Q: What does DFT (PBEsol) give for Ge2SiC in Cm, #8 (+4.5% uniaxial strain along [001], other dimensions held)?
A: The density of electronic states g(E) within roughly 0.2 eV on either side of the Fermi level is 0.117 states/eV per atom, the E(ε) − E(0) is 19.57 meV/atom and the σ_uniaxial (tensile > 0) is 8.530 GPa.

Q: What does DFT (PBEsol) give for BaPd2PAs in P4/mmm, #123 (remark: doubtful)?
A: The density of electronic states g(E) within roughly 0.2 eV on either side of the Fermi level is 0.429 states/eV per atom.

Task: estimate the DFT (LDA) result for Fe2Mn in P-3m1 (remark: not the ground state).
Answer: density of electronic states g(E) within roughly 0.2 eV on either side of the Fermi level 1.627 states/eV per atom, average band velocity magnitude at EF 2.939 10⁵ m/s and maximum atom-resolved spin moment 0.001 μ_B

Task: estimate the DFT (PBE) result for PdAuBi8 in C222, #21 (-0.75% uniaxial strain along [010]).
Answer: density of electronic states g(E) within roughly 0.2 eV on either side of the Fermi level 0.558 states/eV per atom

Task: estimate the DFT (PBE) result for ψ-Au3In2 (-1.2% biaxial strain in the (0001) plane).
Answer: density of electronic states g(E) within roughly 0.2 eV on either side of the Fermi level 0.299 states/eV per atom, E(ε) − E(0) 2.958 meV/atom and mean in-plane normal stress in the tension-positive convention -1.671 GPa

Q: What does DFT (PBEsol) give for ordered Ta0.5Nb0.5Ir in P4/mmm, #123 (+0.8% biaxial strain in the (001) plane)?
A: The density of electronic states g(E) within roughly 0.2 eV on either side of the Fermi level is 0.780 states/eV per atom, the E(ε) − E(0) is 2.619 meV/atom and the mean in-plane normal stress in the tension-positive convention is 3.667 GPa.

Q: What does DFT (PBE) give for RuCuAl4 in P4/mmm, #123?
A: The density of electronic states g(E) within roughly 0.2 eV on either side of the Fermi level is 0.358 states/eV per atom.

Task: estimate the rev-vdW-DF2 result for SnSeTe in P3m1, #156 (on the lattice of PtSeTe).
Answer: density of electronic states g(E) within roughly 0.2 eV on either side of the Fermi level 0.406 states/eV per atom, average band velocity magnitude at EF 9.110 10⁵ m/s, modulus of rigidity (Hill average) 17.92 GPa, polycrystalline Young's modulus (Hill) 51.25 GPa, C11 154.8 GPa and C12 87.60 GPa